Computed values

LAK on r²SCAN geometries predicts that a Ga atom (neighbours O at 1.85, 1.89 and 1.98 Å; nearest metal Ga at 3.14 Å; 2.42 Å from the defect) with the most spin in its sphere at an O vacancy with one H 3.4 Å away (charge 0; as H on metal; the missing O was bonded to 3 Ga; the metals nearest to the vacant site are Ga at 2.2 Å, Ga at 2.4 Å, Ga at 2.6 Å, Ga at 3.1 Å and Ga at 3.3 Å) in amorphous Ga2O3 (remark: not checked against measurements; a learned potential made the glass; the isotropic part lacks core polarization; this form is never the stable one in HSE06) has an isotropic ⁶⁹Ga hyperfine coupling of 4605 MHz, a principal ⁶⁹Ga hyperfine value (smallest in size) of 4517 MHz, a principal ⁶⁹Ga hyperfine value (middle in size) of 4519 MHz and a principal ⁶⁹Ga hyperfine value (largest in size) of 4779 MHz.
HSE06 on r²SCAN geometries gives a Ga atom (neighbours O at 1.83 and 1.86 Å; H at 1.73 Å; nearest metal Zn at 3.00 Å; 1.73 Å from the defect) with the most spin in its sphere at an O vacancy holding one H (charge 0; as H on metal; the missing O was bonded to 1 Ga and 2 Zn; nearest metals Zn at 1.6 Å, Zn at 1.8 Å, Ga at 2.2 Å, Zn at 3.3 Å and Ga at 3.3 Å) in amorphous InGaZnO4 of low density (5.53 g/cm³) (remark: not checked against measurements; a learned potential made the glass; this method's Ga and In couplings were 30 to 70% too small in two measured radicals; the isotropic part lacks core polarization; this form is never the stable one in HSE06) an isotropic ⁶⁹Ga hyperfine coupling of 3327 MHz, a principal ⁶⁹Ga hyperfine value (smallest in size) of 3242 MHz, a principal ⁶⁹Ga hyperfine value (middle in size) of 3247 MHz and a principal ⁶⁹Ga hyperfine value (largest in size) of 3491 MHz.
HSE06 on r²SCAN geometries gives a Ga atom (neighbours O at 1.81, 1.82, 1.87 and 1.88 Å; nearest metal Ga at 3.10 Å; 4.89 Å from the defect) at an O vacancy holding one H (charge 0; as H on metal; the missing O was bonded to 2 Ga and 2 Zn; nearest metals Zn at 1.8 Å, Ga at 1.9 Å, Ga at 2.0 Å, Zn at 2.2 Å and Ga at 3.3 Å) in amorphous Ga-Zn oxide (Ga:Zn = 5:1) (remark: not checked against measurements; a learned potential made the glass; it may ionize in a larger cell; this method's Ga and In couplings were 30 to 70% too small in two measured radicals; the isotropic part lacks core polarization; this form is never the stable one in HSE06) an isotropic ⁶⁹Ga hyperfine coupling of 150 MHz, a principal ⁶⁹Ga hyperfine value (smallest in size) of 145 MHz, a principal ⁶⁹Ga hyperfine value (middle in size) of 145 MHz and a principal ⁶⁹Ga hyperfine value (largest in size) of 158 MHz.